{"formula": "rhombohedral intermetallic Co₃NiCu₃", "sg": "#160", "xc": "EAM (force field)", "lowest optical phonon at the zone centre (negative if imaginary) [cm⁻¹]": 52.07}